Calculated properties

Crystal & Case & Method & Remark & Fermi contact hyperfine parameter a of ¹¹⁵In [MHz] & Anisotropic ¹¹⁵In hyperfine interaction constant b (A∥ = a + 2b) [MHz] \\
\hline
c-indium sesquioxide & O-O pair (O(i)–O(i)), charge +1, spin 1/2, about C1 symmetry, nucleus: In with 5 O at 2.06 to 2.20 Å, 3.02 Å from the atom with the most spin & r2SCAN on HSE06 geometries & the isotropic part lacks core polarization & -43.6 & 2.72 \\